First-principles data

Crystal & Symmetry & System & Theory & Remark & Result \\
\hline
ZrTiPbN$_{2}$ & Cmcm & - & HSE06 & - & V/N 17.6 Å³ per atom \\
MoPt2-type VPt$_{2}$ & - & -1.5% equibiaxial strain in (010) & r2SCAN & without LO-TO splitting & highest-frequency Γ mode without LO–TO splitting 233 cm⁻¹ \\